Q: What does r2SCAN meta-GGA give for YFe4Sb2 [P42/mnm]?
A: The magnetic moment at the Y site is -0.14 μ_B and the magnetic moment at the Fe site is 2.78 μ_B.